{"compound": "ZrCu₄S₄", "space_group": "I4̄2m", "system": "+1.6% (110) biaxial strain, out-of-plane dimension fixed", "method": "DFT (r2SCAN)", "remark": "without LO-TO splitting", "highest-frequency Γ mode without LO–TO splitting [cm⁻¹]": 411}
{"compound": "CoMnZrGe", "space_group": "F4̄3m", "method": "PBEsol+DMFT", "calculated E_gap [eV]": 0.0}
{"compound": "Bi₂Mg₄O", "space_group": "I4/mmm", "method": "MACE-MPA-0 (machine-learned potential)", "C44 [GPa]": 22.03, "Hill-averaged Poisson ratio": 0.234, "longitudinal sound speed in the polycrystalline material [km s⁻¹]": 3.546, "transverse sound velocity v_t of the polycrystalline aggregate [km s⁻¹]": 2.091, "Debye temperature from elastic constants [K]": 252.9}
{"compound": "In₄SrBaO₈", "space_group": "Pm", "method": "DFT (r2SCAN)", "total (electronic + ionic) dielectric constant": 12}
{"compound": "Sr2PtZn", "space_group": "R3m", "method": "HSEsol", "lowest optical-branch frequency at the BZ center (negative for an imaginary mode) [cm⁻¹]": 74.78}
{"compound": "In₃CdRh₂", "space_group": "Fmmm", "method": "DFT-PBEsol", "longitudinal sound speed in the polycrystalline material [km s⁻¹]": 4.424, "transverse sound velocity v_t of the polycrystalline aggregate [km s⁻¹]": 2.341, "Debye temperature from elastic constants [K]": 283.9}
{"compound": "BaLi₂SbP", "space_group": "I4mm", "method": "PET-MAD-S 1.6 (machine-learned potential)", "C44 [GPa]": 38.44, "Hill-averaged Poisson ratio": 0.159, "longitudinal sound speed in the polycrystalline material [km s⁻¹]": 4.409, "transverse sound velocity v_t of the polycrystalline aggregate [km s⁻¹]": 2.807, "Debye temperature from elastic constants [K]": 321.1}
{"compound": "Ir5Ru3", "space_group": "P4/mmm", "method": "hybrid DFT (HSE06)", "V/N [Å³/atom]": 14}
{"compound": "Y2B2O4SeS", "space_group": "Cm", "method": "SevenNet-l3i5 (machine-learned potential)", "transverse sound velocity v_t of the polycrystalline aggregate [km s⁻¹]": 2.445, "Debye temperature from elastic constants [K]": 303.7}
{"compound": "Al₂TiSi₂", "space_group": "P3̄m1", "method": "DFT (r2SCAN)", "N(E) within ~0.2 eV of E_F [states/eV per atom]": 0.295, "ħω_p (directional average) [eV]": 2.259, "basal-plane Drude plasma energy ħω_p [eV]": 2.604, "ħω_p,c [eV]": 1.324, "direction-averaged resistivity scaling figure of merit (ρ_0λ) [10⁻¹⁶ Ω m²]": 37.60, "ρ_0λ within the basal plane [10⁻¹⁶ Ω m²]": 29.35}
{"compound": "Sb₂Se₂Te", "space_group": "R3̄m", "system": "P = 3 GPa", "method": "r2SCAN+D3(BJ)", "lowest optical-branch frequency at the BZ center (negative for an imaginary mode) [cm⁻¹]": 61.76}
{"compound": "Al₂Ga₃InAs₆", "space_group": "Pmm2", "system": "at the lattice parameters of InGa₃Al₂P₆", "method": "HSE12", "calculated E_gap [eV]": 1.9}
{"compound": "AlZrSe", "space_group": "P4/nmm", "method": "HISS", "N(E) within ~0.2 eV of E_F [states/eV per atom]": 0.272}
{"compound": "SnCuPd₂", "space_group": "P4/mmm", "method": "hybrid DFT (HSE06)", "calculated E_gap [eV]": 0.0}
{"compound": "Sr2ScTaO6", "space_group": "R-3", "method": "DFT-PBEsol", "V/N [Å³/atom]": 13}
{"compound": "Zn₅Hg₃S₇Se", "space_group": "P3m1", "method": "DD-r2SCANH", "calculated minimum vertical band gap [eV]": 1.581}